Computed values

r2SCAN gives NiAs-type NbS a percent change of axes for 1 percent of volume (a) of 0.39 and a percent change of axes for 1 percent of volume (c) of 0.22. r2SCAN gives CaGeSiO5 in C2/c an isochoric specific heat at 298 K of 0.613 J/(g K). r2SCAN gives AgIrCl2F4 in C2/m a mean phonon frequency of 236 cm-1, a Debye temperature of the mean phonon frequency of 453 K, a widest phonon gap of 150 cm-1, a zero point energy of 43.9 meV/atom and an isochoric specific heat at 298 K of 0.388 J/(g K). r2SCAN+rVV10 and r2SCAN gives rhombohedral Cs4SrSn3Se9 in #146 a largest longitudinal e of 0.10 C/m², a largest longitudinal d of 3.6 pC/N, a largest shear d of 7.1 pC/N, a size of hydrostatic d of 4.0 pC/N, a largest longitudinal g of 45.3 mV m/N and a largest thickness coupling k2 of 0.4 %. r2SCAN+U gives CaMg14CoO16 in P4/mmm (at 300 K) a median free path (heat carriers) of 160 nm, a median speed (heat carriers) of 5.8 km/s and a median lifetime (heat carriers) of 28 ps. r2SCAN gives BaMnP2S8 in P-3 (at 600 K) a lattice thermal conductivity within one 100 nm grain (a) of 0.85 W/(m K), a lattice thermal conductivity within one 100 nm grain (b) of 0.85 W/(m K) and a lattice thermal conductivity within one 100 nm grain (c) of 0.52 W/(m K). r2SCAN gives tetragonal VGaAl2 in #139 a resistivity at 300 K (a) of 17 μΩ cm and a resistivity at 300 K (c) of 28 μΩ cm. r2SCAN gives HoCr6Ge6 in Amm2 a mean on site force constant (Ho) of 125 N/m, a mean on site force constant (Cr) of 143 N/m and a mean on site force constant (Ge) of 124 N/m. r2SCAN gives tetragonal Zn2SnSiN4 in #82 a largest longitudinal e of 0.61 C/m², a largest longitudinal d of 2.4 pC/N, a largest shear d of 4.4 pC/N, a size of hydrostatic d of 0.0 pC/N, a largest longitudinal g of 25.1 mV m/N and a largest thickness coupling k2 of 1.1 %. r2SCAN+rVV10 predicts that Ca2MgBi2 in Cmc21 (remark: without LO-TO splitting) has a highest zone-center phonon frequency of 255 cm-1. HSE06 + SOC predicts that orthorhombic LaTe2 in #28 has a undoped carriers of each sign (300 K) of 2.5e+19 per cm³, a undoped carriers of each sign (600 K) of 5.9e+19 per cm³ and a undoped carriers of each sign (900 K) of 1.1e+20 per cm³. r2SCAN predicts that triclinic LaBN2 in #2 has a rms displacement along one axis at 298 K (La) of 0.071 Å, a rms displacement along one axis at 298 K (B) of 0.071 Å and a rms displacement along one axis at 298 K (N) of 0.082 Å.